Relaxed structures from a DFT study of these cases:
- rutile TiO2 with 1 Pb for Ti and 2 F for O in 16 formula units; lowest arrangement found, stress-free
- anatase TiO2 with 1 Pb for Ti and 2 F for O in 16 formula units; lowest arrangement found, stress-free
- α-PbO2-type TiO2 with 1 Pb for Ti and 2 F for O in 16 formula units; lowest arrangement found, stress-free

They can include metastable forms, forms that only their symmetry keeps from distorting, and reference structures, such as a clean host or a free molecule. Many lattices were held, and may come from another functional. Learned potentials proposed many of the starting structures, and made any amorphous part.

A crystal, started in the rutile structure (2 F, 30 O, 1 Pb and 15 Ti atoms), loosely relaxed in PBEsol with the lattice free:
48
Lattice="4.6228 4.6103 5.997 4.6049 4.6431 -6.0084 -4.7039 4.7244 -6.0224" pbc="T T T"
Ti -0.017 9.306 -11.89
O 0.843 8.411 -10.553
O -1.503 7.883 -9.006
Ti -0.027 9.384 -8.986
O 1.323 10.72 -9.008
Ti 2.224 7.153 -7.503
O 0.853 8.388 -7.514
Ti 0.008 4.807 -6.084
O 1.339 6.078 -6.084
O 3.169 7.892 -6.059
Ti 4.487 9.357 -6.09
O -1.506 7.881 -6.019
Ti -0.022 9.372 -6.035
O 1.326 10.714 -6.028
Ti 2.346 6.871 -4.558
O 0.882 3.72 -4.502
O -0.987 5.549 -4.542
O 3.707 5.492 -4.481
O 5.494 8.336 -4.476
O 0.811 8.42 -4.501
O 3.609 10.2 -4.504
O 1.281 5.986 -3.348
O 3.235 7.91 -3.337
Ti -0.136 4.734 -3.139
Ti -0.026 9.3 -3.146
Ti 4.426 9.323 -3.097
O -1.454 3.235 -2.944
O 5.962 10.673 -2.926
Ti 2.197 2.431 -1.48
O 0.915 3.799 -1.474
O 3.827 5.364 -1.498
O -0.871 5.62 -1.526
Pb 2.17 6.986 -1.502
Ti 6.866 7.072 -1.491
O 5.426 8.302 -1.467
O 0.574 8.635 -1.527
O 3.599 10.068 -1.506
O 1.352 1.423 0
O 7.779 7.839 -0.001
O 1.26 5.933 0.364
F 3.3 7.901 0.378
Ti 2.205 2.42 1.487
O 3.694 5.503 1.478
Ti 6.847 7.02 1.543
Ti 2.234 6.765 1.657
O 3.155 3.215 3.02
O 5.962 6.052 3.011
F 3.587 5.602 4.516

A crystal, started in the rutile structure (2 F, 30 O, 1 Pb and 15 Ti atoms), loosely relaxed in PBEsol with the lattice free:
48
Lattice="4.6107 4.6443 6.0075 4.6227 4.6098 -5.9902 -4.6782 4.6775 -5.9809" pbc="T T T"
O 0.861 8.419 -10.518
O -1.416 7.856 -8.955
O 1.427 10.7 -8.951
Ti -0.061 9.177 -8.946
Ti -2.318 6.839 -7.488
Ti 2.215 6.822 -7.477
O 0.912 8.319 -7.462
Ti 2.328 11.52 -7.498
O 1.357 6.034 -6.018
O -1.426 7.872 -5.99
O 3.188 7.851 -6.041
Ti 4.506 9.119 -6.047
Ti -0.031 9.17 -6.044
O 1.406 10.715 -5.98
Ti 4.444 4.736 -5.881
O 0.903 3.72 -4.486
O -0.981 5.584 -4.471
Ti -2.285 6.871 -4.479
Ti 2.175 7.083 -4.511
O 5.496 8.365 -4.502
O 3.63 10.198 -4.465
Ti 2.294 11.522 -4.513
O 3.718 5.531 -4.443
O 0.83 8.466 -4.434
O 1.265 6.01 -3.349
O 3.228 7.932 -3.262
Ti 0.084 4.59 -3.076
Ti 4.642 9.187 -3.1
O -1.438 3.262 -2.916
O 5.98 10.694 -2.923
O 0.927 3.864 -1.485
O 3.932 5.399 -1.506
Pb 2.251 6.883 -1.467
O 5.423 8.334 -1.499
F 0.721 8.65 -1.479
O 3.606 10.141 -1.452
O -0.875 5.638 -1.442
Ti 4.627 9.218 -0.062
O 1.384 1.464 -0.002
O 7.826 7.892 0.02
O 3.265 7.978 0.34
F 1.213 6.006 0.459
O 3.665 5.574 1.465
Ti 2.287 7.191 1.66
Ti 4.427 4.781 2.877
O 3.207 3.276 3.014
O 5.988 6.105 3.02
O 3.661 5.591 4.514

A crystal, started in the rutile structure (PbTi15O30F2), relaxed in PBEsol with the lattice free:
{"group": "C2", "cell": {"a": 11.999, "b": 13.394, "c": 8.825, "beta": 132.79}, "sites": [["F", "2a", 0, 0.1016, 0], ["F", "2b", 0, 0.1436, 0.5], ["O", "2a", 0, 0.4019, 0], ["O", "2a", 0, 0.6028, 0], ["O", "2a", 0, 0.9, 0], ["O", "2b", 0, 0.3234, 0.5], ["O", "2b", 0, 0.67, 0.5], ["O", "2b", 0, 0.8521, 0.5], ["O", "4c", 0.0191, 0.0015, 0.3], ["O", "4c", 0.0279, 0.2466, 0.807], ["O", "4c", 0.03, 0.7537, 0.8066], ["O", "4c", 0.0476, 0.5027, 0.2848], ["O", "4c", 0.2183, 0.0021, 0.6981], ["O", "4c", 0.2223, 0.2539, 0.193], ["O", "4c", 0.2233, 0.7465, 0.1935], ["O", "4c", 0.2362, 0.0043, 0.2832], ["O", "4c", 0.2392, 0.4061, 0.9803], ["O", "4c", 0.243, 0.5965, 0.986], ["O", "4c", 0.2476, 0.6571, 0.4989], ["O", "4c", 0.2488, 0.3483, 0.5012], ["Pb", "2b", 0, 0.4956, 0.5], ["Ti", "2a", 0, 0.2661, 0], ["Ti", "2a", 0, 0.744, 0], ["Ti", "2b", 0, 0.991, 0.5], ["Ti", "4c", 0.1205, 0.7534, 0.4958], ["Ti", "4c", 0.1245, 0.5037, 0.997], ["Ti", "4c", 0.1283, 0.9865, 0.0017], ["Ti", "4c", 0.1376, 0.2575, 0.5032], ["Ti", "4c", 0.2417, 0.0128, 0.4977], ["Ti", "4c", 0.2455, 0.2382, 0.9973]]}

A crystal, started in the rutile structure (PbTi15O30F2), relaxed in r2SCAN+rVV10 with the lattice free:
{"group": "C2", "cell": {"a": 12.045, "b": 13.338, "c": 8.837, "beta": 132.95}, "sites": [["F", "2a", 0, 0.1023, 0], ["F", "2b", 0, 0.1437, 0.5], ["O", "2a", 0, 0.4016, 0], ["O", "2a", 0, 0.6026, 0], ["O", "2a", 0, 0.8994, 0], ["O", "2b", 0, 0.3232, 0.5], ["O", "2b", 0, 0.67, 0.5], ["O", "2b", 0, 0.8522, 0.5], ["O", "4c", 0.0191, 0.0018, 0.2999], ["O", "4c", 0.0278, 0.2462, 0.8067], ["O", "4c", 0.0298, 0.7538, 0.8065], ["O", "4c", 0.0473, 0.5024, 0.2853], ["O", "4c", 0.2183, 0.0021, 0.6978], ["O", "4c", 0.2223, 0.2539, 0.1933], ["O", "4c", 0.2233, 0.7461, 0.1939], ["O", "4c", 0.2362, 0.0045, 0.2825], ["O", "4c", 0.2396, 0.4052, 0.9803], ["O", "4c", 0.2425, 0.5967, 0.9852], ["O", "4c", 0.2475, 0.6567, 0.4988], ["O", "4c", 0.2487, 0.3485, 0.5014], ["Pb", "2b", 0, 0.4958, 0.5], ["Ti", "2a", 0, 0.2653, 0], ["Ti", "2a", 0, 0.7466, 0], ["Ti", "2b", 0, 0.9909, 0.5], ["Ti", "4c", 0.1214, 0.7528, 0.4968], ["Ti", "4c", 0.1233, 0.5048, 0.9967], ["Ti", "4c", 0.1293, 0.987, 0.0019], ["Ti", "4c", 0.1369, 0.2571, 0.5027], ["Ti", "4c", 0.2418, 0.0112, 0.4975], ["Ti", "4c", 0.2459, 0.2399, 0.9975]]}

A crystal, started in the rutile structure (PbTi15O30F2), relaxed in LDA with the lattice free:
{"group": "C2", "cell": {"a": 11.917, "b": 13.197, "c": 8.764, "beta": 132.83}, "sites": [["F", "2a", 0, 0.1022, 0], ["F", "2b", 0, 0.1443, 0.5], ["O", "2a", 0, 0.4018, 0], ["O", "2a", 0, 0.6023, 0], ["O", "2a", 0, 0.8992, 0], ["O", "2b", 0, 0.3238, 0.5], ["O", "2b", 0, 0.6689, 0.5], ["O", "2b", 0, 0.852, 0.5], ["O", "4c", 0.0188, 0.0019, 0.2994], ["O", "4c", 0.0273, 0.2463, 0.8061], ["O", "4c", 0.03, 0.7537, 0.8064], ["O", "4c", 0.0472, 0.5018, 0.2857], ["O", "4c", 0.2184, 0.0023, 0.6981], ["O", "4c", 0.2224, 0.2536, 0.1936], ["O", "4c", 0.2235, 0.7462, 0.1943], ["O", "4c", 0.2363, 0.0038, 0.2821], ["O", "4c", 0.2397, 0.4039, 0.9816], ["O", "4c", 0.2434, 0.5964, 0.9857], ["O", "4c", 0.2474, 0.6563, 0.4989], ["O", "4c", 0.2494, 0.3491, 0.5016], ["Pb", "2b", 0, 0.4957, 0.5], ["Ti", "2a", 0, 0.2645, 0], ["Ti", "2a", 0, 0.7492, 0], ["Ti", "2b", 0, 0.9914, 0.5], ["Ti", "4c", 0.1216, 0.7525, 0.4973], ["Ti", "4c", 0.1231, 0.5055, 0.9974], ["Ti", "4c", 0.1303, 0.9881, 0.0015], ["Ti", "4c", 0.137, 0.2566, 0.5023], ["Ti", "4c", 0.2415, 0.0098, 0.4976], ["Ti", "4c", 0.2461, 0.242, 0.9973]]}

A crystal, started in the columbite structure (2 F, 30 O, 1 Pb and 15 Ti atoms), loosely relaxed in PBEsol with the lattice free:
48
Lattice="4.6466 5.6052 -0.0282 4.5555 -5.5299 -0.0365 0.07 -0.0074 -9.9053" pbc="T T T"
O 3.537 -0.555 -9.603
O 8.108 -0.586 -9.57
O 3.355 -3.389 -9.5
O 3.549 2.271 -9.226
Ti 2.354 -1.742 -8.764
Ti 6.981 -1.722 -8.7
Ti 4.709 1.007 -8.67
Ti 4.461 -4.508 -8.505
O 5.827 -3.453 -7.843
O 1.062 -0.696 -7.816
O 5.667 -0.618 -7.843
O 5.933 2.172 -7.842
O 3.366 -2.1 -7.106
O 3.599 0.674 -7.023
O 8.163 0.699 -7.019
O 3.414 3.475 -6.953
Ti 4.584 -0.96 -6.307
Ti 4.709 4.562 -6.287
Ti 2.322 1.775 -6.205
Ti 6.857 1.913 -6.213
O 5.885 -2.071 -5.491
O 1.09 0.649 -5.361
O 5.738 0.685 -5.436
O 5.925 3.48 -5.356
O 8.197 -0.573 -4.656
O 3.321 -3.433 -4.573
O 3.603 -0.69 -4.622
O 3.368 2.112 -4.556
Ti 4.454 -4.693 -3.857
Ti 6.925 -1.722 -3.941
Ti 4.714 1.017 -3.815
Ti 2.382 -1.732 -3.696
F 5.633 -3.261 -3.271
O 5.814 -0.703 -2.95
O 5.94 2.172 -2.927
O 1.116 -0.585 -2.835
O 3.863 0.511 -2.314
O 3.483 3.558 -2.252
O 3.372 -2.105 -2.093
O 8.25 0.777 -2.118
Ti 4.631 -0.922 -1.32
Pb 2.335 1.718 -1.253
Ti 6.878 1.886 -1.291
Ti 4.538 4.613 -1.314
O 5.884 3.506 -0.476
O 5.643 0.789 -0.444
O 5.778 -1.919 -0.301
F 0.84 0.435 -0.109

A crystal, started in the columbite structure (2 F, 30 O, 1 Pb and 15 Ti atoms), loosely relaxed in PBEsol with the lattice free:
48
Lattice="4.5903 5.5579 -0.0222 4.6045 -5.5696 -0.048 0.0759 -0.023 -9.9087" pbc="T T T"
O 8.099 -0.725 -9.562
O 3.556 -0.595 -9.592
O 3.401 -3.456 -9.506
F 3.598 2.245 -9.243
Ti 2.311 -1.752 -8.733
Ti 6.923 -1.778 -8.658
Ti 4.815 0.843 -8.63
Ti 4.513 -4.571 -8.509
O 5.906 -3.498 -7.917
O 5.916 2.104 -7.865
O 1.061 -0.711 -7.803
O 5.687 -0.645 -7.849
O 3.389 -2.13 -7.102
O 3.6 0.631 -7.063
O 8.136 0.625 -7.029
O 3.375 3.425 -6.995
Ti 4.563 -1.023 -6.203
Ti 2.371 1.748 -6.22
Ti 6.891 1.84 -6.174
Ti 4.639 4.518 -6.182
O 5.898 -2.123 -5.538
O 1.087 0.626 -5.406
O 5.715 0.616 -5.445
O 5.893 3.405 -5.349
O 8.21 -0.693 -4.66
O 3.354 -3.461 -4.597
O 3.593 -0.734 -4.614
O 3.398 2.063 -4.621
Ti 6.872 -1.814 -3.898
Ti 4.617 -4.629 -3.839
Ti 4.713 0.984 -3.81
Ti 2.341 -1.781 -3.657
O 5.739 -3.341 -3.296
O 5.813 -0.703 -2.942
O 5.931 2.138 -2.922
O 1.128 -0.599 -2.814
O 3.837 0.473 -2.325
O 3.439 3.512 -2.246
O 3.379 -2.144 -2.073
O 8.232 0.691 -2.082
Ti 4.645 -0.939 -1.299
Pb 2.259 1.679 -1.339
Ti 6.95 1.814 -1.287
Ti 4.492 4.549 -1.29
O 5.624 0.738 -0.42
O 5.831 3.457 -0.449
O 5.783 -1.979 -0.309
F 0.821 0.418 -0.101

A crystal, started in the columbite structure (2 F, 30 O, 1 Pb and 15 Ti atoms), loosely relaxed in PBEsol with the lattice free:
48
Lattice="4.5791 5.5348 0.0384 4.6492 -5.5927 0.0431 -0.0881 0.0042 -9.9176" pbc="T T T"
O 3.405 -0.845 -9.664
O 2.862 2.363 -9.737
O 3.297 -3.546 -9.507
O 8.122 -0.71 -9.406
Ti 4.535 -4.64 -8.676
Pb 4.49 1.093 -8.718
Ti 2.265 -1.865 -8.595
Ti 6.937 -1.874 -8.478
O 1.026 -0.682 -7.83
O 5.862 -3.547 -7.748
O 5.658 -0.825 -7.674
O 6.067 2.23 -7.611
O 3.437 -2.1 -6.981
O 8.161 0.579 -6.967
O 3.354 3.347 -7.049
F 3.304 0.49 -6.692
Ti 4.638 -1.053 -6.087
Ti 6.984 1.758 -6.127
Ti 2.079 1.879 -6.081
Ti 4.626 4.545 -6.142
O 5.605 0.647 -5.368
O 5.858 -2.202 -5.283
O 0.966 0.631 -5.346
O 5.822 3.445 -5.284
O 3.376 -3.459 -4.497
O 3.544 -0.699 -4.478
O 8.146 -0.719 -4.516
O 3.301 2.099 -4.546
Ti 4.594 0.992 -3.793
Ti 2.264 -1.802 -3.689
Ti 4.53 -4.634 -3.646
Ti 6.918 -1.816 -3.6
O 5.621 -0.708 -2.966
O 5.824 -3.467 -2.888
O 5.814 2.068 -2.878
O 1.016 -0.69 -2.834
O 3.296 -2.15 -2.108
O 3.515 0.652 -2.094
O 3.277 3.455 -2.087
O 8.164 0.592 -2.029
Ti 2.199 1.753 -1.353
Ti 4.449 -0.883 -1.348
Ti 6.906 1.749 -1.229
Ti 4.6 4.486 -1.153
O 5.776 0.473 -0.677
F 5.639 -2.16 -0.502
O 1.002 0.601 -0.436
O 5.769 3.298 -0.292

A crystal, started in the columbite structure (2 F, 30 O, 1 Pb and 15 Ti atoms), loosely relaxed in PBEsol with the lattice free:
48
Lattice="4.5684 5.5325 -0.0647 4.6145 -5.5706 -0.0209 0.0925 0.0393 -9.9795" pbc="T T T"
O 3.892 -0.466 -9.822
O 3.539 -3.455 -9.744
O 8.329 -0.658 -9.605
O 3.479 2.16 -9.6
Ti 4.741 -4.519 -8.997
Ti 7.008 -1.793 -8.77
Ti 4.67 0.925 -8.782
Pb 2.346 -1.664 -8.744
O 5.961 -3.445 -7.969
O 5.712 -0.737 -7.937
O 5.858 1.95 -7.792
F 0.784 -0.324 -7.602
O 3.535 0.574 -7.187
O 3.395 3.457 -7.086
F 7.998 0.624 -7.015
O 3.556 -2.271 -6.799
Ti 4.671 -0.977 -6.268
Ti 2.28 1.753 -6.286
Ti 6.808 1.929 -6.185
Ti 4.485 4.542 -6.05
O 5.931 -2.148 -5.436
O 5.654 0.649 -5.42
O 1.031 0.698 -5.38
O 5.848 3.454 -5.442
O 3.369 2.098 -4.686
O 3.591 -0.664 -4.606
O 8.134 -0.673 -4.58
O 3.38 -3.441 -4.499
Ti 4.607 0.985 -3.851
Ti 6.821 -1.88 -3.783
Ti 4.619 -4.54 -3.715
Ti 2.407 -1.749 -3.667
O 5.889 2.09 -3.071
O 5.713 -0.652 -2.996
O 5.911 -3.429 -2.912
O 1.09 -0.627 -2.936
O 8.189 0.648 -2.204
O 3.614 0.716 -2.173
O 3.329 3.42 -2.154
O 3.428 -2.066 -2.135
Ti 6.857 1.779 -1.417
Ti 4.599 4.581 -1.387
Ti 4.755 -0.967 -1.306
Ti 2.474 1.843 -1.298
O 5.728 3.315 -0.838
O 5.786 0.668 -0.477
O 5.942 -2.128 -0.441
O 1.137 0.636 -0.411

A crystal, started in the columbite structure (2 F, 30 O, 1 Pb and 15 Ti atoms), loosely relaxed in PBEsol with the lattice free:
48
Lattice="4.6522 5.6111 -0.0103 4.5656 -5.5396 -0.0257 0.0389 -0.0138 -9.8999" pbc="T T T"
O 8.139 -0.592 -9.59
O 3.485 -0.694 -9.479
O 3.372 2.128 -9.478
O 3.481 -3.37 -9.187
Ti 4.678 -4.614 -8.656
Ti 6.965 -1.766 -8.746
Ti 2.334 -1.845 -8.621
Ti 4.531 0.997 -8.551
O 5.88 -3.462 -7.812
O 1.039 -0.709 -7.785
O 5.671 -0.725 -7.812
O 5.87 2.075 -7.788
O 3.391 3.418 -7.07
O 3.56 0.603 -6.969
O 8.192 0.652 -7
O 3.353 -2.156 -6.915
Ti 4.653 -1.056 -6.271
Ti 4.576 4.59 -6.274
Ti 6.897 1.75 -6.212
Ti 2.282 1.786 -6.175
O 5.899 3.454 -5.456
O 1.123 0.592 -5.377
O 5.684 0.637 -5.363
O 5.872 -2.137 -5.326
O 3.584 -0.671 -4.591
O 8.199 -0.699 -4.607
O 3.351 2.08 -4.553
O 3.294 -3.498 -4.488
Ti 2.272 -1.828 -3.96
Ti 4.657 -4.607 -3.802
Ti 4.466 0.82 -3.815
Ti 6.94 -1.745 -3.708
F 5.648 2.246 -3.223
O 5.871 -3.444 -2.904
O 1.226 -0.832 -2.889
O 5.734 -0.581 -2.822
O 8.498 0.474 -2.293
F 3.494 -1.973 -2.239
O 3.605 0.697 -2.086
O 3.4 3.414 -2.068
Ti 2.276 1.805 -1.254
Ti 4.671 4.569 -1.295
Pb 6.966 1.717 -1.238
Ti 4.657 -0.826 -1.111
O 5.844 -2.123 -0.442
O 1.053 0.701 -0.391
O 5.845 3.599 -0.254
O 5.465 0.486 -0.171

A crystal, started in the columbite structure (2 F, 30 O, 1 Pb and 15 Ti atoms), relaxed in PBEsol with the lattice free:
48
Lattice="4.6038 5.5489 -0.0426 4.595 -5.5417 -0.0557 0.1063 -0.0118 -9.9689" pbc="T T T"
O 8.152 -0.604 -9.654
O 3.392 -3.398 -9.58
O 3.551 -0.573 -9.634
O 3.565 2.271 -9.279
Ti 7.016 -1.757 -8.806
Ti 2.233 -1.797 -8.73
Ti 4.726 1.016 -8.731
Ti 4.458 -4.538 -8.621
O 5.869 -3.462 -7.953
O 1.072 -0.677 -7.85
O 5.705 -0.633 -7.935
O 5.953 2.174 -7.909
O 3.403 -2.092 -7.147
O 3.628 0.662 -7.102
O 8.169 0.679 -7.097
O 3.402 3.467 -7.023
Ti 4.655 -0.96 -6.386
Ti 2.31 1.767 -6.371
Ti 6.943 1.9 -6.217
Ti 4.658 4.554 -6.245
O 5.943 -2.08 -5.589
O 5.758 0.668 -5.505
O 1.119 0.684 -5.424
O 5.935 3.459 -5.395
O 3.668 -0.695 -4.675
O 8.249 -0.637 -4.711
O 3.421 2.1 -4.652
O 3.366 -3.391 -4.606
Ti 7.038 -1.92 -4.056
Ti 4.73 0.995 -3.908
Ti 4.662 -4.559 -3.831
Ti 2.444 -1.715 -3.728
O 5.748 -3.243 -3.306
F 5.971 -0.625 -3.118
O 5.929 2.136 -2.973
O 1.151 -0.543 -2.84
O 3.959 0.389 -2.39
O 3.478 3.554 -2.295
O 3.347 -2.111 -2.078
O 8.238 0.742 -2.134
Ti 4.534 4.618 -1.364
Pb 2.381 1.694 -1.341
Ti 6.89 1.84 -1.348
Ti 4.508 -0.923 -1.108
O 5.599 0.751 -0.458
O 5.823 3.488 -0.472
O 5.811 -1.966 -0.37
F 0.851 0.501 -0.118

A crystal, started in the columbite structure (2 F, 30 O, 1 Pb and 15 Ti atoms), loosely relaxed in r2SCAN+rVV10 with the lattice free:
48
Lattice="4.5988 5.5478 -0.0426 4.594 -5.5438 -0.0536 0.1038 -0.0099 -9.9749" pbc="T T T"
O 8.136 -0.604 -9.656
O 3.399 -3.39 -9.588
O 3.549 -0.566 -9.648
O 3.566 2.275 -9.298
Ti 7.003 -1.761 -8.807
Ti 2.24 -1.787 -8.737
Ti 4.716 1.022 -8.739
Ti 4.454 -4.537 -8.624
O 5.868 -3.459 -7.958
O 5.703 -0.631 -7.939
O 5.947 2.177 -7.915
O 1.076 -0.672 -7.849
O 3.406 -2.096 -7.153
O 3.621 0.66 -7.11
O 8.159 0.673 -7.103
O 3.401 3.462 -7.03
Ti 4.655 -0.963 -6.383
Ti 2.309 1.765 -6.371
Ti 6.934 1.894 -6.226
Ti 4.652 4.552 -6.248
O 5.936 -2.086 -5.586
O 5.755 0.662 -5.502
O 1.119 0.678 -5.424
O 5.922 3.452 -5.398
O 3.664 -0.691 -4.68
O 8.234 -0.638 -4.71
O 3.415 2.107 -4.653
O 3.367 -3.39 -4.617
Ti 7.03 -1.918 -4.047
Ti 4.724 0.999 -3.906
Ti 4.655 -4.551 -3.832
Ti 2.437 -1.711 -3.728
O 5.735 -3.235 -3.299
F 5.964 -0.622 -3.095
O 5.925 2.142 -2.974
O 1.151 -0.542 -2.841
O 3.946 0.393 -2.397
O 3.472 3.544 -2.29
O 3.355 -2.112 -2.086
O 8.234 0.737 -2.132
Ti 4.523 4.61 -1.358
Pb 2.365 1.68 -1.339
Ti 6.885 1.841 -1.345
Ti 4.516 -0.925 -1.122
O 5.602 0.747 -0.462
O 5.819 3.482 -0.472
O 5.804 -1.973 -0.372
F 0.85 0.484 -0.106

A crystal, started in the columbite structure (2 F, 30 O, 1 Pb and 15 Ti atoms), loosely relaxed in LDA with the lattice free:
48
Lattice="4.5602 5.4852 -0.0449 4.5608 -5.4856 -0.0509 0.1035 -0.0055 -9.8877" pbc="T T T"
O 3.526 -0.564 -9.558
O 8.083 -0.596 -9.58
O 3.364 -3.354 -9.499
O 3.531 2.247 -9.216
Ti 2.229 -1.771 -8.658
Ti 6.953 -1.751 -8.726
Ti 4.682 0.993 -8.663
Ti 4.427 -4.493 -8.545
O 5.825 -3.414 -7.896
O 5.658 -0.625 -7.873
O 1.06 -0.657 -7.785
O 5.899 2.151 -7.848
O 3.372 -2.072 -7.087
O 3.595 0.655 -7.05
O 8.098 0.664 -7.032
O 3.365 3.427 -6.968
Ti 4.626 -0.943 -6.32
Ti 2.293 1.756 -6.317
Ti 6.885 1.889 -6.175
Ti 4.614 4.515 -6.193
O 5.892 -2.066 -5.544
O 5.709 0.649 -5.465
O 1.104 0.676 -5.377
O 5.879 3.421 -5.35
O 8.173 -0.625 -4.663
O 3.34 -3.348 -4.562
O 3.641 -0.68 -4.638
O 3.387 2.082 -4.626
Ti 6.969 -1.907 -4.002
Ti 4.688 0.985 -3.885
Ti 4.609 -4.521 -3.792
Ti 2.414 -1.695 -3.689
O 5.701 -3.202 -3.271
F 5.91 -0.611 -3.066
O 5.88 2.122 -2.956
O 1.139 -0.534 -2.809
O 3.915 0.391 -2.376
O 3.439 3.503 -2.281
O 3.326 -2.09 -2.059
O 8.169 0.727 -2.115
Pb 2.351 1.664 -1.332
Ti 6.83 1.825 -1.333
Ti 4.485 4.562 -1.337
Ti 4.489 -0.913 -1.114
O 5.553 0.731 -0.463
O 5.774 3.438 -0.475
O 5.768 -1.961 -0.37
F 0.85 0.482 -0.111
